| formula | symmetry | system | method | result |
|---|---|---|---|---|
| intermetallic LiIn2 | P-3m1, trigonal | - | r2SCAN | density 5.75 g/cm³; energy above competing phases 85 meV/atom; cohesive energy 2.31 eV/atom; states at Fermi level 0.31 per eV per atom |
| Hf2CuH3 (hafnium copper hydride) | P4/nmm, tetragonal | element: H | PET-MAD, harmonic (on a structure that the potential relaxed and DFT didn't) | lowest optical phonon at Γ (negative if imaginary) by a learned potential 50 cm⁻¹; highest phonon at Γ without the LO shift by a learned potential 1289 cm⁻¹; lowest phonon among the waves that double the cell (negative if imaginary) by a learned potential 24 cm⁻¹; most imaginary phonon (negative, or 0 if there is none) by a learned potential 0 cm⁻¹; top of the phonon spectrum by a learned potential 1300 cm⁻¹; mean phonon frequency by a learned potential 625 cm⁻¹ |